Simulation summary

We ran r2SCAN meta-GGA on MgHfAs2 [R-3m, No. 166] and found that its 5d orbital population per Hf atom (occupied states) is 2.8, its 4s orbital population per As atom (occupied states) is 1.7, its occupied As 4s band center relative to the Fermi level is -11.07 eV, its 4p orbital population per As atom (occupied states) is 4.3 and its occupied As 4p band center relative to the Fermi level is -2.99 eV. When C11H8Cl2N2O2 [P-1, No. 2] is calculated with r2SCAN+rVV10, the 2p orbital population per N atom (occupied states) is 3.2, the DOS-weighted average of E − E_VBM over occupied N 2p states is -5.13 eV, the 3p orbital population per Cl atom (occupied states) is 5.1 and the DOS-weighted average of E − E_VBM over occupied Cl 3p states is -3.41 eV. We ran r2SCAN meta-GGA on LaNi2Ga4 [Pnma, No. 62] and found that its 4s orbital population per Ga atom (occupied states) is 1.1, its occupied Ga 4s band center relative to the Fermi level is -6.58 eV, its 4p orbital population per Ga atom (occupied states) is 2.2 and its occupied Ga 4p band center relative to the Fermi level is -3.50 eV. We ran r2SCAN+rVV10 on KPbYBr6 [P-31c] and found that its 3p orbital population per K atom (occupied states) is 6.0, its DOS-weighted average of E − E_VBM over occupied K 3p states is -12.01 eV, its 6s orbital population per Pb atom (occupied states) is 2.0, its DOS-weighted average of E − E_VBM over occupied Pb 6s states is -6.02 eV, its 6p orbital population per Pb atom (occupied states) is 1.3 and its 4d orbital population per Y atom (occupied states) is 1.6. When Y10RuGa3 [P63/mmc] is calculated with r2SCAN meta-GGA, the 4p orbital population per Ga atom (occupied states) is 2.5 and the occupied Ga 4p band center relative to the Fermi level is -1.73 eV. When Ti6CrGa2 [P-62m, No. 189] is calculated with r2SCAN meta-GGA, the 3d orbital population per Ti atom (occupied states) is 2.9, the occupied Ti 3d band center relative to the Fermi level is -1.26 eV, the 3d orbital population per Cr atom (occupied states) is 5.1, the occupied Cr 3d band center relative to the Fermi level is -2.03 eV, the 4s orbital population per Ga atom (occupied states) is 1.3 and the occupied Ga 4s band center relative to the Fermi level is -6.53 eV. When MnScInF6 [P312, No. 149] is calculated with r2SCAN+U, the 5p orbital population per In atom (occupied states) is 0.3, the DOS-weighted average of E − E_VBM over occupied In 5p states is -4.68 eV, the 2p orbital population per F atom (occupied states) is 5.6 and the DOS-weighted average of E − E_VBM over occupied F 2p states is -4.50 eV. We ran r2SCAN+rVV10 on Ba8Sb5Br [I-4, No. 82] and found that its 4p orbital population per Br atom (occupied states) is 5.8 and its DOS-weighted average of E − E_VBM over occupied Br 4p states is -4.71 eV. We ran r2SCAN meta-GGA on orthorhombic strontium cerium oxide and found that its 5d orbital population per Ce atom (occupied states) is 1.5, its DOS-weighted average of E − E_VBM over occupied Ce 5d states is -2.14 eV, its 4f orbital population per Ce atom (occupied states) is 0.9, its DOS-weighted average of E − E_VBM over occupied Ce 4f states is -0.83 eV, its 2p orbital population per O atom (occupied states) is 4.9 and its DOS-weighted average of E − E_VBM over occupied O 2p states is -1.29 eV. When Ga2AtBr [C2/m] is calculated with r2SCAN+rVV10, the 4s orbital population per Ga atom (occupied states) is 1.2, the DOS-weighted average of E − E_VBM over occupied Ga 4s states is -6.84 eV, the 4p orbital population per Ga atom (occupied states) is 1.7, the 6p orbital population per At atom (occupied states) is 5.1, the DOS-weighted average of E − E_VBM over occupied At 6p states is -2.88 eV and the 4p orbital population per Br atom (occupied states) is 5.3. We ran r2SCAN meta-GGA on CaLaGe3 [Cmcm, No. 63] and found that its 5d orbital population per La atom (occupied states) is 2.1, its occupied La 5d band center relative to the Fermi level is -2.35 eV, its 4f orbital population per La atom (occupied states) is 0.2, its occupied La 4f band center relative to the Fermi level is -1.33 eV, its 4s orbital population per Ge atom (occupied states) is 1.4 and its occupied Ge 4s band center relative to the Fermi level is -8.62 eV. We ran r2SCAN meta-GGA on Tb3WO6(BO3) [P63, No. 173] and found that its 5d orbital population per Tb atom (occupied states) is 1.1, its DOS-weighted average of E − E_VBM over occupied Tb 5d states is -2.67 eV, its 5d orbital population per W atom (occupied states) is 3.0, its DOS-weighted average of E − E_VBM over occupied W 5d states is -4.07 eV, its 2p orbital population per B atom (occupied states) is 1.0 and its DOS-weighted average of E − E_VBM over occupied B 2p states is -4.31 eV.